| Formula | Space group | System | Theory | Strain energy E<sub>s</sub> [meV atom⁻¹] | Uniaxial stress (tension positive) [GPa] |
|---|---|---|---|---|---|
| SiGe | Pmma, orthorhombic | +1.2% uniaxial strain along [001] | DFT (PBEsol) | 1.032 | 1.292 |